DFT results

PBEsol gives Cu3Co in Pm-3m, cubic a mean atomic volume of 11.2 Å3/atom.